PBEsol run on Mg2CdZn3Se6 [P3m1], +1% biaxial strain in the (11-20) plane finished: calculated bandgap = 1.0 eV
PW91 run on PbSi3C4 [Cm], on the lattice of SnSi3C4 finished: reciprocal of the direction-averaged inverse hole effective mass = 0.688 m_e
SevenNet-l3i5 (machine-learned potential) run on PbLa2SnO6 [R3, No. 146] finished: softest optical mode frequency at q = 0 (negative if unstable) = 75.06 cm^-1
PBEsol run on Co2Pd [P-3m1, No. 164], (0001) in-plane biaxial strain of -3% finished: volume = 12 Å³/atom